Simulation summary

r²SCAN with spin-orbit coupling, by independent particles and with the shift to HSE06's gap predicts that Ga4ZnSe5 [P-3m1] (gap: HSE06, wavelength: 589, thickness: 500) (remark: rough) has an absorption coefficient at 589 nm with spin-orbit coupling of 0.87 per μm.